[DFT (LDA)] GaAl2B3N6 in Pm, neutral B-on-Al antisite (site 1 of 2), 24-atom cell, from the pure elements (remark: doubtful: it includes the strain energy of another functional's geometry): ΔEf = 0.89 eV
[DFT-PBEsol] Ni5Pd in P-3m1, #164: net spin moment = 0.58 Bohr magnetons per atom
[DFT-PBEsol] AuC2Cr4Ga in P-6m2, #187: c33 = 351.0 GPa, c44 = 78.76 GPa, Poisson's ratio (Voigt–Reuss–Hill average) = 0.305, speed of sound (longitudinal, polycrystalline) = 6.032 km s⁻¹, polycrystalline transverse sound velocity = 3.194 km s⁻¹, θD^el = 475.9 K
[DFT-r2SCAN] InSbSn in F-43m, #216: lattice parameter a = 7.290 angstrom, density = 6.092 g/cm³, average distance from each atom to its closest neighbor = 3.157 angstrom, average bond length from Sb to its 4 closest atoms = 3.157 angstrom